Crystal	Symmetry	System	Theory	Remark	Result
β-Si3N4	No. 176	N antisite on the Si site, spin magnetic moments of 1 and 0 μB in charge states -2 and -3, respectively	HISS	such values missed their lab check	E(q = -2, Req of q = -3) − E(q = -2, Req of q = -2) 2.22 eV; Huang–Rhys factor on the q = -2 potential energy surface, starting from the q = -3 structure 38; effective phonon energy at charge -2, -2/-3 configuration coordinate 55 meV; E(q = -3, Req of q = -2) − E(q = -3, Req of q = -3) 1.81 eV; Huang–Rhys factor on the q = -3 potential energy surface, starting from the q = -2 structure 24; effective phonon energy at charge -3, -2/-3 configuration coordinate 71 meV
monoclinic HfO2	P21/c	C on O's site, on the O site with 3 Hf neighbours at a mean 2.08 Å, net spin 1 μB at charge +1 and 0 μB at charge 0, in a metastable form at charge 0	DFT (r2SCAN)	it has rearranged away from the named sites; one charge is never the lowest (negative U); such values missed their lab check	E(q = +1, Req of q = 0) − E(q = +1, Req of q = +1) 1.38 eV; Huang–Rhys factor on the q = +1 potential energy surface, starting from the q = 0 structure 61; effective phonon energy at charge +1, +1/0 configuration coordinate 19 meV; E(q = 0, Req of q = +1) − E(q = 0, Req of q = 0) 1.28 eV; Huang–Rhys factor on the q = 0 potential energy surface, starting from the q = +1 structure 41; effective phonon energy at charge 0, +1/0 configuration coordinate 26 meV
Si	-	substitutional Zn atom, spin magnetic moments of 1 and 0 μB in charge states -1 and -2, respectively	DD-r²SCAN	this level is far from its measurements; such values missed their lab check	E(q = -1, Req of q = -2) − E(q = -1, Req of q = -1) 0.10 eV; Huang–Rhys factor on the q = -1 potential energy surface, starting from the q = -2 structure 4.2; effective phonon energy at charge -1, -1/-2 configuration coordinate 23 meV; E(q = -2, Req of q = -1) − E(q = -2, Req of q = -2) 0.15 eV; Huang–Rhys factor on the q = -2 potential energy surface, starting from the q = -1 structure 5.5; effective phonon energy at charge -2, -1/-2 configuration coordinate 27 meV
α-quartz SiO2	P3221	B on Si's site next to a vacancy of O, net spin 0 μB at charge +1 and 1 μB at charge 0, in a metastable form at charge +1	DD-r²SCAN	such values missed their lab check	E(q = +1, Req of q = 0) − E(q = +1, Req of q = +1) 2.37 eV; Huang–Rhys factor on the q = +1 potential energy surface, starting from the q = 0 structure 60; effective phonon energy at charge +1, +1/0 configuration coordinate 36 meV; E(q = 0, Req of q = +1) − E(q = 0, Req of q = 0) 3.05 eV; Huang–Rhys factor on the q = 0 potential energy surface, starting from the q = +1 structure 57; effective phonon energy at charge 0, +1/0 configuration coordinate 50 meV